First-principles data

hexagonal SnTi2 (11-20) surface [P63/mmc], thickness t = 7.0 Å / PBEsol / mean nearest-neighbour distance 2.757 Å / film thickness (nucleus to nucleus) 5.360 Å / closest atom–atom distance 2.707 Å
fluorite-type CoSi2 (111) surface [Fm-3m], thickness t = 12.3 Å / PBEsol / mean nearest-neighbour distance 2.280 Å / film thickness (nucleus to nucleus) 10.48 Å / closest atom–atom distance 2.266 Å
tetragonal GaZr2 (100) surface [I4/mcm], thickness t = 13.2 Å / PBEsol / mean nearest-neighbour distance 2.742 Å / film thickness (nucleus to nucleus) 11.36 Å / closest atom–atom distance 2.694 Å
orthorhombic Co2Ge3Hf3 (001) surface [Cmcm], thickness t = 19.7 Å / PBEsol / mean nearest-neighbour distance 2.491 Å / film thickness (nucleus to nucleus) 18.61 Å / closest atom–atom distance 2.309 Å